DFT results

DFT-LDA run on K2TaSbO6 (#123) (remark: doubtful: it includes the strain energy of another functional's geometry) finished: formation energy from the elements = -2.49 eV per atom
SCAN run on TiSi (#225) finished: formation energy from the elements = -0.45 eV per atom [measured: TiSi (Pnma): formation enthalpy -39.2 kcal/mol (298 K)]
r2SCAN meta-GGA run on YBiV2O8 (I-4) (remark: doubtful: it includes the strain energy of another functional's geometry) finished: formation energy from the elements = -2.71 eV per atom
r2SCAN+rVV10 run on WMo3STe7 (#156) (remark: doubtful: it includes the strain energy of another functional's geometry) finished: formation energy from the elements = -0.31 eV per atom
SevenNet-0 (machine-learned potential) run on InAlSe3 (#194) finished: formation energy from the elements = -0.59 eV per atom
LAK run on HfSSe (#156) (remark: doubtful: it includes the strain energy of another functional's geometry) finished: formation energy from the elements = -1.64 eV per atom
r2SCAN meta-GGA run on ScInN2 (R-3m) (remark: doubtful: it includes the strain energy of another functional's geometry) finished: formation energy from the elements = -1.05 eV per atom
r2SCAN meta-GGA run on Ba2CaZr3O9 (#65) (remark: doubtful: it includes the strain energy of another functional's geometry) finished: formation energy from the elements = -3.53 eV per atom
DFT-LDA run on YAgS2O8 (Amm2) finished: formation energy from the elements = -2.08 eV per atom
r2SCAN meta-GGA run on InBGaAl2As5 (#160) finished: formation energy from the elements = -0.27 eV per atom
PET-MAD-S 1.6 (machine-learned potential) run on Cd2SeTe (P-4m2) finished: formation energy from the elements = -0.66 eV per atom
r2SCAN meta-GGA run on PbC5 (#156) finished: formation energy from the elements = 1.37 eV per atom